{"formula": "ordered In0.5Al0.5P", "sg": "P-4m2", "case": "Au-for-In substitution", "xc": "G0W0 from r²SCAN + r²SCAN relaxation energies", "remark": "spin-orbit coupling matters here, and is left out; less sure for a partly filled d or f shell; not converged with the cell's size; not checked against measurements", "charge-state transition level (1-/2-) referenced to the VBM [eV]": 1.39}
{"formula": "monoclinic hafnia", "sg": "P2_1/c", "case": "Sc-for-Hf substitution paired with an interstitial Cu atom, spin magnetic moments of 1 and 0 μB in charge states +1 and 0, respectively", "xc": "HSE06 hybrid DFT", "charge-state transition level (1+/0) referenced to the VBM [eV]": 2.84, "charge-state transition level (1+/0) under the CBM [eV]": 2.88}
{"formula": "CuAu-ordered Ga0.5Al0.5As", "case": "Pd-for-Al substitution, ordered alloy", "xc": "DD-RSH-CAM", "remark": "less sure for a partly filled d or f shell", "charge-state transition level (1+/0) referenced to the VBM [eV]": 0.18, "charge-state transition level (1+/0) under the CBM [eV]": 1.84, "charge-state transition level (0/1-) referenced to the VBM [eV]": 0.83, "charge-state transition level (0/1-) under the CBM [eV]": 1.18, "charge-state transition level (1-/2-) referenced to the VBM [eV]": 1.47, "charge-state transition level (1-/2-) under the CBM [eV]": 0.54}
{"formula": "wurtzite gallium nitride", "case": "O-for-N substitution paired with an interstitial H atom, total magnetic moment 1 μB for q = +1 and 0 μB for q = 0, metastable configuration at q = +1", "xc": "DD-r²SCAN", "remark": "one charge is never the lowest (negative U); the pair isn't bound at some charges", "charge-state transition level (1+/0) referenced to the VBM [eV]": 1.35, "charge-state transition level (1+/0) under the CBM [eV]": 2.34}
{"formula": "PZT 50/50", "sg": "R3m", "case": "Fe-for-Pb substitution, lattice site of multiplicity 3 and Wyckoff letter a, bonded to 9 O, bond lengths averaging 2.77 Å", "xc": "HSE06 hybrid DFT", "remark": "a lower state may be missing; less sure for a partly filled d or f shell; the host's gap is unsure; this method missed its lab check", "charge-state transition level (2+/1+) referenced to the VBM [eV]": 0.66, "charge-state transition level (2+/1+) under the CBM [eV]": 3.26, "charge-state transition level (1+/0) referenced to the VBM [eV]": 1.70, "charge-state transition level (1+/0) under the CBM [eV]": 2.22}
{"formula": "silicon-I", "case": "substitutional Bi atom paired with a Si interstitial, total magnetic moment 1 μB for q = +2 and 0 μB for q = +1, metastable configuration at q = +2", "xc": "HSE06 hybrid DFT", "remark": "one charge is never the lowest (negative U); the pair isn't bound at some charges", "charge-state transition level (2+/1+) referenced to the VBM [eV]": 0.09, "charge-state transition level (2+/1+) under the CBM [eV]": 1.05}
{"formula": "ordered In0.25Al0.75As", "sg": "P-43m", "case": "interstitial H atom, ordered alloy", "xc": "G0W0 from r²SCAN + r²SCAN relaxation energies", "remark": "a lower state may be missing; not converged with the cell's size; not checked against measurements", "charge-state transition level (1+/1-) referenced to the VBM [eV]": 1.05}
{"formula": "zinc-blende gallium arsenide", "sg": "F-43m", "case": "interstitial Ta atom, spin magnetic moments of 2 and 1 μB in charge states +1 and 0, respectively", "xc": "HSE06 hybrid DFT", "charge-state transition level (1+/0) referenced to the VBM [eV]": 1.29, "charge-state transition level (1+/0) under the CBM [eV]": 0.06}
{"formula": "zinc-blende ZnS", "sg": "F-43m", "case": "N-for-S substitution, spin magnetic moments of 1 and 0 μB in charge states +2 and +1, respectively", "xc": "HSE06 hybrid DFT", "remark": "it has rearranged away from the named sites", "charge-state transition level (2+/1+) referenced to the VBM [eV]": 0.07, "charge-state transition level (2+/1+) under the CBM [eV]": 3.30}
{"formula": "rutile TiO2", "sg": "P42/mnm", "case": "W on Ti's site, net spin 1 μB at charge +1 and 2 μB at charge 0", "xc": "HSE06 hybrid DFT", "remark": "depends on the cell's size", "charge-state transition level (1+/0) referenced to the VBM [eV]": 3.13, "charge-state transition level (1+/0) under the CBM [eV]": 0.29}
{"formula": "rhombohedral Bi2Te3", "sg": "R-3m", "case": "interstitial Ni", "xc": "G0W0 from r²SCAN + r²SCAN+rVV10 relaxation energies", "remark": "a lower state may be missing; spin-orbit coupling matters here, and is left out; less sure for a partly filled d or f shell; a charge may not be stable; not converged with the cell's size; not checked against measurements", "charge-state transition level (1+/0) referenced to the VBM [eV]": 0.50}
{"formula": "ordered In0.25Al0.75P", "sg": "P-43m", "case": "Mo-for-In substitution, ordered alloy", "xc": "r²SCAN with HSE06 band edges", "remark": "less sure for a partly filled d or f shell; the host's gap may be too narrow", "charge-state transition level (1+/0) referenced to the VBM [eV]": 1.51, "charge-state transition level (1+/0) under the CBM [eV]": 0.89, "charge-state transition level (0/1-) referenced to the VBM [eV]": 2.08, "charge-state transition level (0/1-) under the CBM [eV]": 0.32}